We ran LAK on r2SCAN geometries on an H atom (of a hydroxyl; nearest O at 0.975 and 2.13 Å; its O has Zn at 2.07 Å (which has 4 O), In at 2.22 Å (6 O), In at 2.29 Å (6 O)) at interstitial H (charge -1; as a hydroxyl; nearest metals Zn at 2.3 Å, Zn at 2.5 Å, In at 2.6 Å, In at 2.6 Å and Ga at 3.0 Å) in amorphous InGaZnO4 quenched at 3 K/ps (remark: such values missed their lab check, which had only other elements; a learned potential made the glass; it may ionize in a larger cell; metals trap two of the electrons, and in HSE06 such forms are almost never as stable as charge +1) and found that its nuclear quadrupole coupling constant C_Q of ²H is 0.274 MHz and its asymmetry parameter of the nuclear quadrupole interaction is 0.01.